Simulation summary

| formula | symmetry | case | method | bulk modulus B [GPa] |
|---|---|---|---|---|
| Cu2TlAlTe4 | I-42m | - | DFT (PBEsol) | 51 |
| SnPb | P4/mmm | - | LAK | 34 |
| Zn3Be2Se3TeS | Cm | - | PET-OMat-S (machine-learned potential) | 61 |
| Ba3PtO4 | I4/mmm | - | DFT (PBEsol) | 94 |
| Ru3AuAl4 | Pmmm | - | PET-MAD-S 1.6 (machine-learned potential) | 190 |
| CuV3Hf2 | R-3m | - | MACE-MPA-0 (machine-learned potential) | 122 |
| Ir4Nb | I4/m | - | HSE06 hybrid DFT | 348 |
| CuNi2Nb | P4/mmm | - | HISS | 193 |
| RhTiLiGe | F-43m | - | PET-OMAD-S (machine-learned potential) | 145 |
| scandium diboride | P6/mmm | on the lattice of AlB2 | PET-OMAD-S (machine-learned potential) | 305 |
| In2AuCu2 | P3m1 | - | PET-OMat-S (machine-learned potential) | 82 |
| Cd4BeS5 | I-4 | - | MACE-MPA-0 (machine-learned potential) | 55 |